manganese aluminum boride MAB phase (1 0 1) surface; DFT (PBEsol); surface energy σ: 2.67 J m⁻²
As$_4$BCuSi$_2$ [I$\bar{4}$]; r2SCAN meta-GGA; shear modulus G: 65 GPa; elastic modulus: 158 GPa
K$_3$Ni$_2$O$_4$ [Cmcm], temperature: 300; Boltzmann equation in PET-OMat, on a structure that the potential relaxed and DFT didn't (remark: without scattering by spins); κ$_L$ along b at 300 K (BTE, MLIP): 1.53 W/mK; κ$_{ph}$ ∥ c (300 K, BTE, ML potential): 4.41 W/mK
BaCaS$_4$SeSnSr$_2$ [Pmn2$_1$]; r2SCAN+rVV10; computed band gap E$_g$: 0.36 eV
BaCuSbF [P4/nmm], (100) surface; r2SCAN+rVV10; WF: 3.50 eV
Al$_2$Hf$_3$Nb$_2$Zr [Pm]; r2SCAN, quasi-harmonic to first order; average linear CTE at 300 K (r2SCAN): 7.8 ppm/K; average Grüneisen parameter at 300 K (r2SCAN): 1.40; α$_V$ B$_T$ (300 K, r²SCAN): 2.87 MPa/K; linear thermal expansion coefficient along the a axis at 300 K (r2SCAN): 11.5 ppm/K; linear thermal expansion coefficient along the b axis at 300 K (r2SCAN): 2.5 ppm/K; coefficient of linear thermal expansion parallel to c at 300 K from DFT with the r2SCAN functional: 9.2 ppm/K
1T-tantalum diselenide; r2SCAN, for the best-conducting or the mean polarisation (remark: above a zero of ε1 at 2.48 eV that is too damped to count); energy ħω_pl of the lowest plasma resonance (highest-conductivity or mean polarisation): 21.31 eV
pyrochlore scandium disilicate [Fd$\bar{3}$m], gap: G0W0; the Bethe-Salpeter equation (on r2SCAN's bands, from G0W0's gap); computed E$_{opt}$ (lowest bright exciton, QP gap from G0W0): 6.03 eV
F$_6$Ge$_2$Zn [P$\bar{3}$]; r2SCAN meta-GGA; ΔE$_f$: -2.32 eV atom⁻¹
Hf$_2$MgPt$_2$RhSb$_3$ [P3m1], gap: own, wavelength: 365, period: 100, width: 30, height: 150; Meep, on r2SCAN; 365 nm extinction ratio as a wire-grid polarizer: 45.6 dB; wire grid polarizer transmission (365 nm): 61 %
Pd$_2$PoTe [P$\bar{6}$m2]; linear response in r2SCAN; e-ph coupling parameter λ from the r²SCAN meta-GGA: 0.67
Cs8Pt [I4/m], compare: mixture; DFT (PBEsol); PBEsol band gap: 0.00 eV
HfTiPt4Zn2 [P4/mmm], (112) surface; r2SCAN meta-GGA; surface energy σ: 1.61 J m⁻²
AsB$_8$P [R3m]; r2SCAN+rVV10; net magnetization: 0.00 μB/atom
ZnIn2SnP4 [Pmn21]; r2SCAN+rVV10; B$_0$: 73 GPa
VCoB3 [Cmcm]; r2SCAN meta-GGA; largest atomic magnetic moment: 1.17 μ_B; magnetization: 0.00 T; modulus of the electron spin polarization P(E$_F$): 0.00 %; energy gain of the FM state over the most stable alternative spin configuration: -57 meV per magnetic atom
TlGaO2 [I-42d]; r2SCAN+rVV10; net magnetization: 0.00 μB/atom
BaY2Be2As4 [R-3m]; r2SCAN+rVV10; mean atomic volume: 22.8 Å³ per atom
C$_2$Pa$_2$Re [I4/mmm]; r2SCAN meta-GGA; net magnetization: 0.13 μB/atom
Co$_4$LuY [P$\bar{3}$m1], non-spin-polarized; r2SCAN meta-GGA; B$_0$: 152 GPa
CoSe [F-43m]; r2SCAN meta-GGA; energy gain of the FM state over the most stable alternative spin configuration: -198 meV per magnetic atom
WMoO6 [P21/c]; r2SCAN+U; B$_0$: 39 GPa
SnBiAsS [R3m], (0001) surface; r2SCAN+rVV10; surface energy σ: 0.46 J m⁻²
Ba2Zn2BrF7 [P21/m]; r2SCAN meta-GGA; mean atomic volume: 16.3 Å³ per atom
2H-barium nickelate; HSE06 hybrid DFT; HSE06 Raman efficiency of the most intense line above 50 cm⁻¹: 1304.6 10⁻⁹ per cm and steradian; HSE06-calculated total Raman efficiency S$_{tot}$ for shifts above 50 cm⁻¹ without LO lines: 2523.0 10⁻⁹ per cm and steradian; fraction of the total integrated Raman intensity in the strongest peak (HSE06): 52 %; highest zone-centre vibrational wavenumber from HSE06, excluding the LO shift: 667 cm^-1
AsSc$_4$Se$_3$ [I4/mmm]; r2SCAN meta-GGA; phonon-limited electrical resistivity at 300 K in the lowest-resistivity direction: 22.26 μΩ-cm
InPSi$_2$ [Pmn2$_1$]; r2SCAN+rVV10; elastic modulus: 121 GPa
Cs2LiRh2ZnAs2Se2 [P-4m2]; r2SCAN meta-GGA; B$_0$: 41 GPa
Cu$_2$Li$_3$NaSn$_2$ [P$\bar{4}$m2]; r2SCAN meta-GGA; energy width ΔE of the transparent range above the lowest plasmon resonance: 0.41 eV; hyperbolic window width ΔE: 0.00 eV; CIELAB chroma: 63; CIE L*: 51; redness (a*): 59; CIELAB b*: -21
GeNTi$_2$ (10$\bar{1}$0) surface [P6$_3$/mmc]; r2SCAN meta-GGA; surface energy σ: 1.47 J m⁻²
trirutile Cr$_2$O$_6$W, double counting: following, bands: r2scan, kelvin: 600, wavelength: 633; r2SCAN+DMFT at 600 K with no U on the anions; reflectivity at 633 nm (DMFT): 25 %; optical absorption coefficient α at λ = 633 nm (DMFT): 5.4 per μm; photon energy at α = 5 × 10⁴ cm⁻¹ for an insulator in DMFT: 1.9 eV; solar absorptance α$_s$ of the 200 nm insulating film (DMFT): 45 %
HfO$_6$Pt$_2$ [P$\bar{3}$1m]; r2SCAN meta-GGA; lattice thermal conductivity along the a axis at 300 K from the Boltzmann transport equation with r2SCAN: 35.24 W/mK; r2SCAN lattice thermal conductivity κ$_L$ in the b direction at 300 K from the phonon Boltzmann equation: 35.24 W/mK; κ$_L$,c(300 K) from DFT (r2SCAN) + phonon BTE: 23.17 W/mK; Λ$_{50}$ at 300 K (phonon BTE, r2SCAN): 113.9 nm; direction-averaged phonon thermal conductivity of the isotopically pure crystal at 300 K from the Boltzmann transport equation with r2SCAN: 31.53 W/mK; fractional four-phonon contribution to the inverse lifetime of heat-carrying phonons at 300 K from Boltzmann transport theory at the r2SCAN level: 2.7 %